ensemble Monte Carlo (on r2SCAN's valleys corrected by HSE06) gives ZnGeO3 ilmenite a drop in electron drift velocity from its peak to its value at twice the peak field of 34 %, an electron peak velocity v_peak of 2.65 10⁷ cm/s, an applied field needed to bring electrons to 90% of their highest drift velocity of 330 kV/cm, an electron drift mobility in the field direction from Monte Carlo simulation of 240 cm²/Vs, a field strength at which the electron drift velocity v_d peaks of 440 kV/cm and an ensemble-averaged electron energy at a field strength of 300 kV/cm of 0.183 eV.

ensemble Monte Carlo (on r2SCAN's valleys corrected by HSE06) gives chalcopyrite-ordered Ga2SbAs a drop in electron drift velocity from its peak to its value at twice the peak field of 28 %, an electron peak velocity v_peak of 1.68 10⁷ cm/s, an applied field needed to bring electrons to 90% of their highest drift velocity of 1.0 kV/cm, an electron drift mobility in the field direction from Monte Carlo simulation of 20000 cm²/Vs, a field strength at which the electron drift velocity v_d peaks of 1.4 kV/cm and an ensemble-averaged electron energy at a field strength of 100 kV/cm of 0.752 eV.

ensemble Monte Carlo (on r2SCAN's valleys corrected by HSE06) gives wurtzite-stannite Cu2HgSiS4 a drop in electron drift velocity from its peak to its value at twice the peak field of 22 %, an electron peak velocity v_peak of 1.39 10⁷ cm/s, an applied field needed to bring electrons to 90% of their highest drift velocity of 37 kV/cm, an electron drift mobility in the field direction from Monte Carlo simulation of 450 cm²/Vs, a field strength at which the electron drift velocity v_d peaks of 53 kV/cm and an ensemble-averaged electron energy at a field strength of 100 kV/cm of 0.421 eV.

ensemble Monte Carlo (on r2SCAN's valleys corrected by HSE06) gives tetragonal Zn2SiTe4 (I-42m) a drop in electron drift velocity from its peak to its value at twice the peak field of 17 %, an electron peak velocity v_peak of 0.51 10⁷ cm/s, an applied field needed to bring electrons to 90% of their highest drift velocity of 55 kV/cm, an electron drift mobility in the field direction from Monte Carlo simulation of 120 cm²/Vs, an ensemble-averaged electron energy at a field strength of 100 kV/cm of 0.153 eV and an average electron velocity over the first 50 nm at 100 kV/cm of 0.59 10⁷ cm/s.

ensemble Monte Carlo (on r2SCAN's valleys corrected by HSE06) gives chalcopyrite LiAlTe2 a drop in electron drift velocity from its peak to its value at twice the peak field of 13 %, an electron peak velocity v_peak of 0.66 10⁷ cm/s, an applied field needed to bring electrons to 90% of their highest drift velocity of 82 kV/cm, an electron drift mobility in the field direction from Monte Carlo simulation of 150 cm²/Vs, an ensemble-averaged electron energy at a field strength of 100 kV/cm of 0.109 eV and an average electron velocity over the first 50 nm at 100 kV/cm of 0.64 10⁷ cm/s.

ensemble Monte Carlo (on r2SCAN's valleys corrected by HSE06) predicts that orthorhombic Cu3TaTe2Se2 (Cmm2) has a drop in electron drift velocity from its peak to its value at twice the peak field of 8 %, an electron peak velocity v_peak of 0.26 10⁷ cm/s, an applied field needed to bring electrons to 90% of their highest drift velocity of 27 kV/cm, an electron drift mobility in the field direction from Monte Carlo simulation of 160 cm²/Vs, an ensemble-averaged electron energy at a field strength of 100 kV/cm of 0.160 eV and an average electron velocity over the first 50 nm at 100 kV/cm of 0.29 10⁷ cm/s.

ensemble Monte Carlo (on r2SCAN's valleys corrected by HSE06) predicts that InGa2N3 (Cmc21) has a drop in electron drift velocity from its peak to its value at twice the peak field of 31 %, an electron peak velocity v_peak of 3.40 10⁷ cm/s, an applied field needed to bring electrons to 90% of their highest drift velocity of 93 kV/cm, an electron drift mobility in the field direction from Monte Carlo simulation of 2500 cm²/Vs, a field strength at which the electron drift velocity v_d peaks of 140 kV/cm and an ensemble-averaged electron energy at a field strength of 300 kV/cm of 1.747 eV.

ensemble Monte Carlo (on r2SCAN's valleys corrected by HSE06) gives orthorhombic CuAlSeS (I212121) a drop in electron drift velocity from its peak to its value at twice the peak field of 14 %, an electron peak velocity v_peak of 1.47 10⁷ cm/s, an applied field needed to bring electrons to 90% of their highest drift velocity of 36 kV/cm, an electron drift mobility in the field direction from Monte Carlo simulation of 730 cm²/Vs, an ensemble-averaged electron energy at a field strength of 100 kV/cm of 0.324 eV and an average electron velocity over the first 50 nm at 100 kV/cm of 1.88 10⁷ cm/s.

ensemble Monte Carlo (on r2SCAN's valleys corrected by HSE06) gives monoclinic Cu2Al2TeS3 (C2) a drop in electron drift velocity from its peak to its value at twice the peak field of 16 %, an electron peak velocity v_peak of 1.467 10⁷ cm/s, an applied field needed to bring electrons to 90% of their highest drift velocity of 44 kV/cm, an electron drift mobility in the field direction from Monte Carlo simulation of 630 cm²/Vs, an ensemble-averaged electron energy at a field strength of 100 kV/cm of 0.279 eV and an average electron velocity over the first 50 nm at 100 kV/cm of 1.78 10⁷ cm/s.

ensemble Monte Carlo (on r2SCAN's valleys corrected by HSE06) predicts that tetragonal Ga3AlP4 (I-42m) has a drop in electron drift velocity from its peak to its value at twice the peak field of 13 %, an electron peak velocity v_peak of 1.02 10⁷ cm/s, an applied field needed to bring electrons to 90% of their highest drift velocity of 70 kV/cm, an electron drift mobility in the field direction from Monte Carlo simulation of 320 cm²/Vs, an ensemble-averaged electron energy at a field strength of 100 kV/cm of 0.157 eV and an average electron velocity over the first 50 nm at 100 kV/cm of 1.06 10⁷ cm/s.

ensemble Monte Carlo (on r2SCAN's valleys corrected by HSE06) gives tetragonal NaAlS2 (I-42d) a drop in electron drift velocity from its peak to its value at twice the peak field of 23 %, an electron peak velocity v_peak of 1.51 10⁷ cm/s, an applied field needed to bring electrons to 90% of their highest drift velocity of 170 kV/cm, an electron drift mobility in the field direction from Monte Carlo simulation of 120 cm²/Vs, a field strength at which the electron drift velocity v_d peaks of 230 kV/cm and an ensemble-averaged electron energy at a field strength of 100 kV/cm of 0.062 eV.

ensemble Monte Carlo (on r2SCAN's valleys corrected by HSE06) predicts that monoclinic Mg2Sn2As3P (C2) has a drop in electron drift velocity from its peak to its value at twice the peak field of 32 %, an electron peak velocity v_peak of 1.86 10⁷ cm/s, an applied field needed to bring electrons to 90% of their highest drift velocity of 9.1 kV/cm, an electron drift mobility in the field direction from Monte Carlo simulation of 2800 cm²/Vs, a field strength at which the electron drift velocity v_d peaks of 13 kV/cm and an ensemble-averaged electron energy at a field strength of 100 kV/cm of 0.548 eV.

ensemble Monte Carlo (on r2SCAN's valleys corrected by HSE06) predicts that chalcopyrite MgSiAs2 has a drop in electron drift velocity from its peak to its value at twice the peak field of 18 %, an electron peak velocity v_peak of 1.16 10⁷ cm/s, an applied field needed to bring electrons to 90% of their highest drift velocity of 32 kV/cm, an electron drift mobility in the field direction from Monte Carlo simulation of 570 cm²/Vs, an ensemble-averaged electron energy at a field strength of 100 kV/cm of 0.370 eV and an average electron velocity over the first 50 nm at 100 kV/cm of 1.66 10⁷ cm/s.

ensemble Monte Carlo (on r2SCAN's valleys corrected by HSE06) predicts that chalcopyrite ZnSiAs2 (I-42d) has a drop in electron drift velocity from its peak to its value at twice the peak field of 7 %, an electron peak velocity v_peak of 0.78 10⁷ cm/s, an applied field needed to bring electrons to 90% of their highest drift velocity of 51 kV/cm, an electron drift mobility in the field direction from Monte Carlo simulation of 290 cm²/Vs, an ensemble-averaged electron energy at a field strength of 100 kV/cm of 0.232 eV and an average electron velocity over the first 50 nm at 100 kV/cm of 0.93 10⁷ cm/s.

ensemble Monte Carlo (on r2SCAN's valleys corrected by HSE06) predicts that kesterite Ag2ZnGeS4 (I-4) has a drop in electron drift velocity from its peak to its value at twice the peak field of 27 %, an electron peak velocity v_peak of 1.65 10⁷ cm/s, an applied field needed to bring electrons to 90% of their highest drift velocity of 37 kV/cm, an electron drift mobility in the field direction from Monte Carlo simulation of 590 cm²/Vs, a field strength at which the electron drift velocity v_d peaks of 51 kV/cm and an ensemble-averaged electron energy at a field strength of 20 kV/cm of 0.058 eV.

ensemble Monte Carlo (on r2SCAN's valleys corrected by HSE06) gives tetragonal Zn2SiO4 (I-42d) a drop in electron drift velocity from its peak to its value at twice the peak field of 30 %, an electron peak velocity v_peak of 2.33 10⁷ cm/s, an applied field needed to bring electrons to 90% of their highest drift velocity of 490 kV/cm, an electron drift mobility in the field direction from Monte Carlo simulation of 86 cm²/Vs, a field strength at which the electron drift velocity v_d peaks of 630 kV/cm and an ensemble-averaged electron energy at a field strength of 300 kV/cm of 0.096 eV.

ensemble Monte Carlo (on r2SCAN's valleys corrected by HSE06) predicts that tetragonal CaCdSe2 (P-4m2) has a drop in electron drift velocity from its peak to its value at twice the peak field of 30 %, an electron peak velocity v_peak of 1.40 10⁷ cm/s, an applied field needed to bring electrons to 90% of their highest drift velocity of 53 kV/cm, an electron drift mobility in the field direction from Monte Carlo simulation of 260 cm²/Vs, a field strength at which the electron drift velocity v_d peaks of 67 kV/cm and an ensemble-averaged electron energy at a field strength of 100 kV/cm of 0.818 eV.

ensemble Monte Carlo (on r2SCAN's valleys corrected by HSE06) predicts that wurtzite-stannite Cu2MgSiS4 has a drop in electron drift velocity from its peak to its value at twice the peak field of 23 %, an electron peak velocity v_peak of 1.18 10⁷ cm/s, an applied field needed to bring electrons to 90% of their highest drift velocity of 34 kV/cm, an electron drift mobility in the field direction from Monte Carlo simulation of 520 cm²/Vs, a field strength at which the electron drift velocity v_d peaks of 50 kV/cm and an ensemble-averaged electron energy at a field strength of 100 kV/cm of 0.212 eV.